First-principles data

Ni3Sb (Pm-3n), Bi incorporated on the Sb sublattice, substitution level 1/8
functional: AM05
remark: doubtful: it includes the strain energy of another functional's geometry
substitution energy: 1.24 eV